Task: estimate the r2SCAN+U result for CaCuRhO4 (C2/c, #15).
Answer: density of states at the Fermi energy 0.054 per eV per atom

Q: What does r2SCAN+rVV10 give for Ba4PN (P2/m, #10)?
A: The density of states at the Fermi energy is 0.30 per eV per atom.

Task: estimate the r2SCAN meta-GGA result for CaLaY2Co (P4/mmm, #123).
Answer: density of states at the Fermi energy 1.04 per eV per atom

Q: What does r2SCAN+rVV10 give for strontium monofluoride (P4/nmm, #129)?
A: The density of states at the Fermi energy is 0.21 per eV per atom.

Q: What does r2SCAN meta-GGA give for CaLa2C (P-3m1, #164)?
A: The density of states at the Fermi energy is 0.69 per eV per atom.

Task: estimate the r2SCAN+U+rVV10 result for Ag3MnBr2Cl6 (P-1, #2).
Answer: density of states at the Fermi energy 0.35 per eV per atom

Task: estimate the r2SCAN meta-GGA result for ScMnGa4 (Pmma).
Answer: density of states at the Fermi energy 0.38 per eV per atom

Task: estimate the r2SCAN meta-GGA result for BaCa2Cu (P4/mmm).
Answer: density of states at the Fermi energy 0.52 per eV per atom